Calculated properties

Compound  Symmetry  System  Functional  Remark  Result  experimental value
trigonal GaInSbAs  P3m1  (112̄0) slab, 8.6 Å film  DFT-LDA  -  computed smallest direct gap 0.967 eV  -
zinc-blende GaN  F-43m  neutral N vacancy, 32-atom cell, N-rich  GGA-PBEsol  -  defect formation energy 3.94 eV  -
Na2O  Fm-3m  -  GGA-PBEsol  -  static permittivity 7.2  static permittivity 15 (at 450 MHz)
tetragonal Sn₂Cu₂La  P4/nmm  Sb incorporated on the Sn sublattice (5-fold site), 12.5% Sb  GGA-PBE  -  density of states within about 0.4 eV of the Fermi level 0.341 states/eV per atom  -
orthorhombic magnesium silicon nitride  -  (100) slab, 13.2 Å film  TPSS  -  electron affinity 2.36 eV  -
tetragonal Li₃Cl₂I  I4/mmm  (110) slab, 13.7 Å film  HSEsol  -  ionization energy 6.91 eV  -
cubic TlAs  F4̄3m  (110) slab, 11.2 Å film  GGA-PBEsol  -  ionization energy 4.58 eV  -
rhombohedral HgCdSSe  R3m  (112̄0) slab, 8.5 Å film  GGA-PBE  -  electron affinity 4.53 eV  -
PdAsP  Cc  -  HSE06 hybrid DFT  doubtful: it includes the strain energy of another functional's geometry  energy of mixing from PdAs2 and PdP2 in the C2/c structure 23.05 meV/atom  -
monoclinic AlGaInN₃  Cm  -  GGA-PBE  -  volume 12.7 Å³/atom  -
Sb₂Se₂Te  -  Bi incorporated on the Te sublattice in a sheet, 1 in 7  PET-OMat-S (machine-learned potential)  -  substitution energy 1.28 eV  -
HCaOCl  P63mc  P substituting for O, 25% P  rSCAN  doubtful: the moment doesn't fit the electron count, so bands are partly filled on this k-mesh  net spin moment of the cell 0.844 μB; largest spin moment on one atom 0.086 μB  -